First-principles data

Crystal  Space group  System  Method  Remark  Result
bare Rh(111)  -  band of the symmetric Rh-O stretch of O bonded to three Rh (one mode per cell) at the reacting site after the step OMe* → O* + CH3* (earlier: OMe is adsorbed alone), 1.0 nm² cell  rev-vdW-DF2  the product may have lower forms  mean length of the stretching bonds 2.000 Å
alpha-Al2O3  R-3c  La on Al's site next to a vacancy of Al, charge -3, atom: O with 2 Al at 1.72 to 1.80 Å and 1 La at 2.06 Å, 2.0 Å from the defect  PBEsol ΔSCF on r²SCAN geometries  such values missed their lab check  core-level O 1s binding-energy shift (relative to the perfect crystal) -2.51 eV
Si2Cl6 adsorbed at the bare (001) face of monoclinic HfO2  -  coverage 0.95 per nm², reacted: split into Si2Cl4 (on O) and 2 × Cl (on Hf), 2 Si-Cl bonds opened  ωB97M-V//r²SCAN+rVV10  not checked against measurements; the surface is metastable, as it has a lower form; other products may be lower  reactive adsorption energy from the gas (negative if exothermic) -5.29 eV
ZrSi2  Cmcm  vacancy-assisted Re migration, replacing Zr, paired with a vacancy on the Zr sublattice, axis lengths c < a < b  r2SCAN  this method missed its lab check; an upper bound  activation energy of diffusion at a fixed vacancy concentration 3.59 eV
elementary reaction Si3H8* → SiH3SiH2SiH2* + H* on Si-terminated WSi2(112) (tetragonal phase) at a preadsorbed Si coverage of 14.5 nm⁻²  -  A = 1.24 nm²  rev-vdW-DF2  this method missed its lab check on clean surfaces' barriers; the surface itself rearranges; an adsorbed state may be short-lived; the barrier may be far too high, as the path may not begin at the reactant's lowest pose; the search may have missed a lower arrangement of the layer  reverse activation barrier from the separately adsorbed products 1.81 eV
CH3CH2OH* dissociating into CH3CHOH* and H* on Mo (110) precovered with 1.1 methylbenzene per square nanometre  -  A = 1.75 nm²  rev-vdW-DF2  this method missed its lab check on clean surfaces' barriers  activation barrier from the adsorbed reactant 0.68 eV; reverse activation barrier from the separately adsorbed products 1.18 eV
amorphous In-Ga-Zn oxide (In:Ga:Zn = 2:1:2)  -  In atom (bonded to 5 O at 2.09 to 2.26 Å), defect-free, quenched sample 7  r2SCAN  such values missed their lab check, which had only other elements; a learned potential made the glass  quadrupole coupling C_Q of ¹¹⁵In 139 MHz; field-gradient asymmetry η 0.80
amorphous In-Zn oxide (In:Zn = 5:1)  -  O atom (neighbours Zn at 1.88 Å (which has 4 O), In at 2.02 Å (5 O), In at 2.08 Å (6 O); 3.49 Å from the defect) at an O vacancy (charge +2; the missing O was bonded to 4 In; nearest metals In at 2.3 Å, In at 2.7 Å, In at 2.7 Å, In at 2.9 Å and In at 3.5 Å), 1 eV broadening, energy scale calibrated to ZnO's measured peak  r²SCAN with half a core hole  such values missed their lab check; a learned potential made the glass; includes a lasting rearrangement of the glass  peak energy of the O K-edge absorption (5th of 5 peaks) 546.4 eV
Si at the Σ19(331)[1-10] STGB in fcc Cu  -  preferred segregation site, areal solute density 1/1.11 nm⁻²  r2SCAN  -  shortest Si-Cu distance from the solute 2.39 Å; Bader charge of the Si solute 0.16 e; Voronoi volume of the Si solute 11.6 Å³
TiSi  Pnma  randomly placed Si vacancies, starting from ferromagnetic order, with defects on 12% of silicon positions, or 6.2 out of 100 sites in the crystal  r²SCAN on PBEsol geometries  this functional tends to overestimate metals' moments; relaxed without spin  density of states at the Fermi level 0.58 states/(eV atom)
wurtzite ZnO  P63mc  vanadium atom occupying a Zn lattice site, total spin moment of 0 μB in the +3 charge state and 1 μB in the +2 charge state  DD-r²SCAN  -  mass-weighted displacement ΔQ between the charge states (+3/+2) 2.32 amu^½ Å; largest displacement of an atom between the charge states (+3/+2) 0.10 Å
IrSi  Pnma  vacancy-assisted Cd migration, Si-site species + V_Si pair, cell setting b < a < c, chemical-potential range cut off by elemental precipitation or spontaneous vacancies, stability against other compounds not imposed  optB86b-vdW on r²SCAN geometries  the same calculation in r2SCAN missed its lab check; an upper bound; diffusion in real samples may be far faster  activation energy of diffusion with equilibrium vacancies (Ir-rich) 3.12 eV; activation energy of diffusion with equilibrium vacancies (Si-rich) 4.41 eV
amorphous HfO2/monolayer WSe2 stack  -  W atom (bonded to 5 Se at 2.47 to 2.54 Å; 3.0 Å from the defect's centre; 2.9 Å into the monolayer WSe2 from the other interface) at a Se vacancy with added 2 F (charge -2; 1.2 Å into the monolayer WSe2 from the interface) in a stack  r²SCAN ΔSCF on HSE06+D3(BJ) geometries  atoms' shifts narrowly missed their lab check; one small model of the interface  core-level W 4f binding-energy shift (relative to the same atom without the defect) -1.27 eV
the gas-phase protolysis Ir(MeCp)(cod) + N2H4 → Ir(NH2NH)(cod) + MeCpH  -  MeCpH: 1-methylcyclopentadiene, cod: 1,5-cyclooctadiene  ωB97X-D3(BJ)  -  reaction entropy at 298 K and 1 bar 23.7 J/(mol K); zero-point contribution to the reaction enthalpy -4.2 kJ/mol
non-crystalline Ta2O5 carrying 4.7 OH per nm² of surface  -  Al atom (in CH3AlCl; bonded to C and Cl, and to 3 O of the surface) of the adsorbed product of the step O-H* + AlMe2Cl → O-AlMeCl* + CH4, areal coverage of 0.79 per square nanometer  r²SCAN ΔSCF on r²SCAN+rVV10 geometries  not checked against measurements; one small patch, and a learned potential made the glass; the surface is metastable, as it has a lower form; the product may have lower forms  core-level Al 2p3/2 binding-energy shift (relative to Al bonded to 2 C and Cl in gaseous AlMe2Cl) -1.96 eV; initial-state part of the Al 2p3/2 shift (relative to Al bonded to 2 C and Cl in gaseous AlMe2Cl) -0.70 eV; final-state (screening) part of the Al 2p3/2 shift (relative to Al bonded to 2 C and Cl in gaseous AlMe2Cl) -1.26 eV
amorphous multicomponent oxide with In, Ga and Zn cations in a mole ratio of 1:4:1  -  In atom (bonded to 5 O; to 6 O without the defect; 2.48 Å from the defect) at an O vacancy (charge 0; the missing O was bonded to 1 In and 3 Ga; nearest metals Ga at 1.5 Å, Ga at 2.0 Å, Ga at 2.4 Å, In at 2.5 Å and Ga at 3.2 Å)  r2SCAN  such values missed their lab check, which had only other elements; a learned potential made the glass  quadrupole coupling C_Q of ¹¹⁵In 204 MHz; field-gradient asymmetry η 0.77